With DFT-PBEsol, we obtain for BaCa2Mg (P4/mmm) an average DOS within approximately ±0.2 eV of the Fermi level of 1.371 states/eV per atom, an average electron speed at the Fermi level of 2.533 10⁵ m/s, a VRH shear modulus G of 9.70 GPa, a Hill Young's modulus EH of 24.25 GPa, an elastic tensor component C11 of 27.64 GPa and an elastic tensor component C12 of 4.67 GPa.

With BLYP, we obtain for Ta₅WRu₄ (P4/mmm) an average DOS within approximately ±0.2 eV of the Fermi level of 1.036 states/eV per atom.

Calculations on TiV₅ (C2/m) with DFT-r2SCAN yield an average DOS within approximately ±0.2 eV of the Fermi level of 1.651 states/eV per atom.

Calculations on the (10-10) surface of Mg3IrCu2 (P-3m1) (11.4 Å film) with TM yield an average DOS within approximately ±0.2 eV of the Fermi level of 0.371 states/eV per atom.

With DFT-r2SCAN, we obtain for the (110) surface plane of FeCoNi₄ (Pmm2) (6.0 Å thick layer) an average DOS within approximately ±0.2 eV of the Fermi level of 0.866 states/eV per atom and a largest local magnetic moment (spin contribution) of 3.190 μ_B.

Calculations on the (100) surface of Hf2Rh2Au (P4/mbm) (11.0 Å film) with DFT-r2SCAN (remark: doubtful) yield an average DOS within approximately ±0.2 eV of the Fermi level of 0.494 states/eV per atom.

With HISS, we obtain for the (101̄1) surface plane of Ni₂Se₃ (R3̄c) (7.5 Å thick layer) an average DOS within approximately ±0.2 eV of the Fermi level of 0.359 states/eV per atom.

Calculations on the (112̄0) surface plane of CoPdNi₂ (P6̄m2) (6.4 Å thick layer) with DFT-r2SCAN yield an average DOS within approximately ±0.2 eV of the Fermi level of 0.909 states/eV per atom, a degree of spin polarisation around EF of -74.69 % and a largest local magnetic moment (spin contribution) of 2.152 μ_B.